Calculated properties

1. amorphous SiO2 with 4.1 F per nm², tricarbonyl(trimethylenemethane)ruthenium adsorbed, 1.45 nm² cell: transition-state theory on r²SCAN+rVV10 (remark: not checked against measurements; one patch of a glass that a learned potential made; the slab has a lower form) kB T² d ln k_des/dT for molecular desorption at 250 °C 0.59 eV, log10(A_des / s⁻¹) for molecular desorption at 250 °C 17.3, lg(k_des/s⁻¹), molecular desorption, T = 150 °C 10.3, lg(k_des/s⁻¹), molecular desorption, T = 250 °C 11.6, lg(k_des/s⁻¹), molecular desorption, T = 350 °C 12.5, lg(k_des/s⁻¹), molecular desorption, T = 450 °C 13.1